compound & space group & case & method & remark & result & lab value \\
\hline
BaGe$_{3}$O$_{4}$ & P-62c & biaxially strained by +1.6% in the (10-10) plane & GGA-PBEsol & - & mean electron effective mass 0.49 m_e & - \\
33R-SiC & R3m & -2.4% biaxial strain in the (10-10) plane & r²SCAN & - & hole mass (harmonic mean over directions) 0.579 m_e; energy relative to the unstrained cell 22.50 meV/atom; mean in-plane stress, positive in tension -15.00 GPa & unstrained SiC (6H, P63mc): hole mass 1 m_e (single overall value) \\
Hf$_{2}$Ti$_{2}$In$_{2}$AlGa & Pmm2 & - & r²SCAN & - & density of states within about 0.4 eV of the Fermi level 0.676 states/eV per atom & - \\
ErPS$_{4}$ & I4$_{1}$/amd & - & HSE & - & net magnetic moment 0.50 μB/atom & - \\
C4H7BrINTe2 & Cc & - & HSE & - & theoretical smallest direct gap 2.775 eV; hole mass (harmonic mean over directions) 2.330 m_e & - \\
ZrTiFe2Ir2Al2 & P-4m2 & - & revTPSS & - & theoretical smallest direct gap 0.366 eV & - \\
Mn2Fe3Al4 & P-3m1 & - & WC & - & net magnetic moment 0.71 μB/atom & - \\
In2Ga2AsSb3 & R-3m & - & r²SCAN & doubtful & density of states within about 0.2 eV of the Fermi level 0.548 states/eV per atom & - \\